First-principles data

formula	space group	case	theory	remark	result
amorphous Ga2O3 (a-Ga2O3)	-	O atom (bonded to 3 Ga; 2.75 Å from the defect) at interstitial H (charge +1; as a hydroxyl; nearest metals Ga at 2.4 Å, Ga at 2.7 Å, Ga at 3.1 Å, Ga at 3.3 Å and Ga at 3.3 Å)	HSE06 on r2SCAN geometries	such values missed their lab check; a learned potential made the glass	quadrupole coupling C_Q of ¹⁷O 6.32 MHz
adsorbate-free β-Si3N4(0001)	-	surface Si atom (bonded to 3 N, and to C of the adsorbate; 0.2 Å below the adsorbate-free surface's top heavy atom) beside reacted SiHMe3 (split into C2H7Si (on N and Si) and CH3 (on Si)), adsorbed at an areal density of 0.67/nm²	r2SCAN+rVV10	the surface is metastable, as it has a lower form; other products may be lower	shortest bond length Si-N 1.74 Å; longest bond length Si-N 1.81 Å; bond length Si-C (to the adsorbate) 1.84 Å
gaseous InH2(NH3)	-	name: amminedihydridoindium	G0W0@ωB97X-D3(BJ)//ωB97X-D3(BJ)	not checked against measurements	binding energy of occupied level 7 (counted from the highest, with levels of like energy grouped) 14.4 eV; binding energy of occupied level 8 (counted from the highest, with levels of like energy grouped) 18.2 eV; binding energy of occupied level 9 (counted from the highest, with levels of like energy grouped) 23.4 eV; binding energy of occupied level 10 (counted from the highest, with levels of like energy grouped) 29.2 eV
α-quartz SiO2(0001) with a geminal silanol density of 9.7 nm⁻²	-	band of the bend of OH bonded to Si (the lower in wavenumber of 2 such; 3 modes per cell), cell area 1.4 nm²	rev-vdW-DF2	such values missed their lab check in r2SCAN+rVV10	harmonic wavenumber (intensity-weighted mean) 997 cm-1
TiSi2	Cmcm	Ca migration by the vacancy mechanism, on Si's site, paired with a vacancy of Si, axes a < c < b, rich limits set by the pure elements or spontaneous vacancies, ignoring other compounds	r2SCAN	this method missed its lab check; diffusion in real samples may be far faster	activation energy of diffusion with equilibrium vacancies (Ti-rich) 0.49 eV; activation energy of diffusion with equilibrium vacancies (Si-rich) 1.20 eV
silicon dangling bond back-bonded to three oxygen atoms near the interface of SiO2 with Si0.5Ge0.5(001) coherently strained to Si	-	3.6 Å into the amorphous SiO2 from interface 2, total charge 0, reaction: Si-H + NH3 → Si-NH2 + H2	HISS + transition-state theory with a kT/h prefactor	one path at one site in one model; an end point may not be fully relaxed; the products have a lower arrangement; not checked against measurements	log10 of the zero-point-corrected reverse rate per second (at 125 °C) -10.1; log10 of the zero-point-corrected reverse rate per second (at 400 °C) -0.5
wurtzite beryllium monoxide	P63mc, No. 186	iridium dopant on a beryllium site (IrBe)	r2SCAN	-	distance from the Ir atom to its nearest neighbour, Be (charge -5) 2.17 Å; displacement of the Ir atom from the lattice site (charge -5) 0.05 Å
otherwise H-passivated Ge(001)-2×1 surface	-	reaction SiHCl3(g) → SiHCl2* + Cl* (dissociative adsorption; SiHCl2 goes to the Ge atom and Cl to the Sn atom) at the two atoms of one dimer (bare Ge and bare Sn), 2.56 nm² surface cell	transition-state theory on rev-vdW-DF2//r2SCAN+rVV10	r2SCAN+rVV10 missed its lab check on barriers	log10 of the rate of crossing the barrier in s⁻¹ (from the gas at 1 Torr, per free site, 300 °C) -2.2; log10 of the rate of crossing the barrier in s⁻¹ (from the gas at 1 Torr, per free site, 400 °C) -1.8; log10 of the rate of crossing the barrier in s⁻¹ (from the gas at 1 Torr, per free site, 500 °C) -1.4; log10 of the rate constant of crossing the barrier in s⁻¹ (from the adsorbed state, 300 °C) 5.6; log10 of the rate constant of crossing the barrier in s⁻¹ (from the adsorbed state, 400 °C) 6.5; log10 of the rate constant of crossing the barrier in s⁻¹ (from the adsorbed state, 500 °C) 7.1